DFT results

| Crystal | Case | Theory | Shortest nonbonded S···S distance between adsorbate and surface [Å] | Largest C-O bond length change upon adsorption [Å] | Largest S-C bond length change upon adsorption [Å] |
|---|---|---|---|---|---|
| freestanding MoS2 monolayer with adsorbed COS | associative (non-dissociative) adsorption at 0.72 nm⁻² | r²SCAN+rVV10 | 3.67 | 0.000 | 0.000 |